Calculated properties

GaAlO3 (R3c), +1.5% [0001] uniaxial strain by SevenNet-l3i5 (machine-learned potential) → volume 9.5 Å³/atom